Computed values

silver monochloride (P6_3mc)
functional: LDA
energy difference ΔE vs. the rock salt (B1) structure: 40.79 meV atom⁻¹

gamma-germanium(II) telluride
functional: PET-OMat-S (machine-learned potential)
remark: doubtful: it includes the strain energy of another functional's geometry
energy difference ΔE vs. the rock salt (B1) structure: -2.23 meV atom⁻¹

germanium antimonide (P6_3/mmc)
functional: MACE-MPA-0 (machine-learned potential)
energy difference ΔE vs. the rock salt (B1) structure: 34.97 meV atom⁻¹

LiCl (F-43m)
functional: PET-OMAD-S (machine-learned potential)
energy difference ΔE vs. the rock salt (B1) structure: 20.07 meV atom⁻¹

zinc-blende strontium monoxide
functional: TPSS
energy difference ΔE vs. the rock salt (B1) structure: 168.8 meV atom⁻¹

WC-type niobium(III) nitride
functional: RPBE
remark: doubtful: it includes the strain energy of another functional's geometry
energy difference ΔE vs. the rock salt (B1) structure: -182.6 meV atom⁻¹

wurtzite magnesium selenide
functional: GGA-PBE
energy difference ΔE vs. the rock salt (B1) structure: -19.68 meV atom⁻¹

wurtzite LiF (P63mc)
functional: LDA
energy difference ΔE vs. the rock salt (B1) structure: 56.09 meV atom⁻¹

CdTe (P63/mmc)
functional: PET-OMat-S (machine-learned potential)
energy difference ΔE vs. the rock salt (B1) structure: -42.64 meV atom⁻¹

KBr (P63/mmc)
functional: WC
remark: doubtful: it includes the strain energy of another functional's geometry
energy difference ΔE vs. the rock salt (B1) structure: 52.05 meV atom⁻¹

NaCl-type cadmium(II) selenide, input space group Pnma, No. 62
functional: r2SCAN+D4
energy difference ΔE vs. the rock salt (B1) structure: 0.21 meV atom⁻¹

BaS (F-43m)
functional: vdW-DF-cx
energy difference ΔE vs. the rock salt (B1) structure: 348.7 meV atom⁻¹